DFT results

Mg2ZrPt3 (space group #123) by r2SCAN meta-GGA → nearest neighbours (Mg–Pt) 2.72 Å, nearest neighbours (Zr–Pt) 2.88 Å
NbVW (space group #67) by r2SCAN meta-GGA → interband ε2 (3 eV) 19, interband ε2 (5 eV) 17
HfZr8Co2 (space group P-1) by r2SCAN meta-GGA → electrons per atom (filled shells, Hf 5d) 3.1, band centre from the Fermi level (filled shells, Hf 5d) -1.64 eV, electrons per atom (filled shells, Zr 4d) 3.1, band centre from the Fermi level (filled shells, Zr 4d) -1.52 eV, electrons per atom (filled shells, Co 3d) 7.9, band centre from the Fermi level (filled shells, Co 3d) -2.05 eV
Cs3Rb2KAs2 (space group #156) by r²SCAN+rVV10 → electrons per atom (filled shells, As 4s) 1.8, band centre from the valence band top (filled shells, As 4s) -8.40 eV, electrons per atom (filled shells, As 4p) 4.8, band centre from the valence band top (filled shells, As 4p) -0.42 eV
Sr2Cu3Zn5 (space group #115) by r2SCAN meta-GGA → volume 19.0 Å³ per atom
RbUNbO6 (space group #74) by r2SCAN meta-GGA → hole mass (along c) 2.1 m_e, hole mass (along b) 2.5 m_e, hole mass (along a) 4.0 m_e
Nb5C2 (space group C2/c) by r2SCAN meta-GGA → mean Bader charge (Nb) 0.79 e, mean Bader charge (C) -1.96 e
MoFe3Pt4 (space group #51) by r2SCAN meta-GGA → states at the Fermi level per eV per atom of its element (Mo 4d) 0.83, states at the Fermi level per eV per atom of its element (Fe 3d) 0.53, states at the Fermi level per eV per atom of its element (Pt 5d) 0.21
CsReF8 (space group #129) by r2SCAN meta-GGA → nearest neighbours (Re–F) 1.89 Å, nearest neighbours (Cs–F) 3.16 Å
Ga6AlSn (space group #123) by r2SCAN meta-GGA → resistivity times mean free path along worst axis 9.10 ×10⁻¹⁶ Ω m²
FrBiCdCl6 (space group #149) by r²SCAN+rVV10 → mean Bader charge (Fr) 0.91 e, mean Bader charge (Bi) 1.76 e, mean Bader charge (Cd) 1.23 e, mean Bader charge (Cl) -0.65 e
Y10NiSi5 (space group #42) by r2SCAN meta-GGA → volume 24.1 Å³ per atom
Y2PtGa10 (space group I4/mmm) by r2SCAN meta-GGA → resistivity times mean free path along worst axis 78.8 ×10⁻¹⁶ Ω m²
CdBeSe2 (space group #8) by r2SCAN meta-GGA → energy above hull 55 meV/atom, cohesive energy 3.28 eV/atom, density 5.20 g/cm³
C11H11ClN2O3 (space group P-1) by r²SCAN+rVV10 → nearest neighbours (C–H) 1.08 Å, nearest neighbours (C–N) 1.30 Å, nearest neighbours (C–O) 1.33 Å, nearest neighbours (C–C) 1.39 Å, nearest neighbours (C–Cl) 1.79 Å
NH4B3H8 (space group #63) by r²SCAN+rVV10 shifted to the HSE06 gap → onset of direct absorption at 1 per μm 7.05 eV, calculated onset above band gap 0.30 eV, onset of direct absorption at 10 per μm 7.45 eV, direct absorption at 589 nm 0.00 per μm, efficiency of an ideal solar cell 0.5 μm thick by direct absorption 0.0 %